{"compound": "HfNH(1 1 0)", "space_group": "F4̄3m, #216", "system": "8.7 Å film", "method": "sX-LDA", "computed Eg [eV]": 2.05}
{"compound": "Zr₃Hf₃GeSi₂", "space_group": "P6̄2m, #189", "method": "r²SCAN+rVV10", "computed Eg [eV]": 0.00}
{"compound": "ZnCd₂SSe₂(1 1 0)", "space_group": "Cmc2₁, #36", "system": "6.2 Å film", "method": "HSE", "computed Eg [eV]": 2.58}
{"compound": "double perovskite AuAgCs₂Cl₆", "space_group": "I4/mmm, #139", "method": "HSEsol", "computed Eg [eV]": 1.80}